{"formula": "monoclinic ordered Al0.5In0.5GaNAs", "sg": "Pm", "case": "+1.5% biaxial strain in the (001) plane", "xc": "DFT (r2SCAN)", "lowest optical phonon at the zone centre (negative if imaginary) [cm⁻¹]": 81.37}
{"formula": "cubic SrYAl4", "sg": "F-43m", "case": "+0.5% biaxial strain in the (110) plane", "xc": "DFT (PBEsol)", "lowest optical phonon at the zone centre (negative if imaginary) [cm⁻¹]": 137.5}
{"formula": "tetragonal BaIr2As2", "sg": "I4/mmm", "xc": "DFT (PBEsol)", "lowest optical phonon at the zone centre (negative if imaginary) [cm⁻¹]": 78.97}
{"formula": "BiSe2", "sg": "Ibam", "xc": "PET-OMat-S (machine-learned potential)", "remark": "doubtful", "lowest optical phonon at the zone centre (negative if imaginary) [cm⁻¹]": -28.28}
{"formula": "monoclinic Lu2HfO5", "sg": "C2/c", "xc": "SevenNet-l3i5 (machine-learned potential)", "lowest optical phonon at the zone centre (negative if imaginary) [cm⁻¹]": 80.61}
{"formula": "Sr3Cu2Mg2P4", "sg": "P-3m1", "xc": "hybrid DFT (HSE06)", "lowest optical phonon at the zone centre (negative if imaginary) [cm⁻¹]": 64.30}
{"formula": "monoclinic Ga2S2Te", "sg": "Cc", "case": "-3% uniaxial strain along [100]", "xc": "DFT (r2SCAN)", "lowest optical phonon at the zone centre (negative if imaginary) [cm⁻¹]": 55.21}
{"formula": "orthorhombic ordered PtCd0.5Zn0.5", "sg": "Pmmm", "xc": "DFT (LDA)", "lowest optical phonon at the zone centre (negative if imaginary) [cm⁻¹]": 84.34}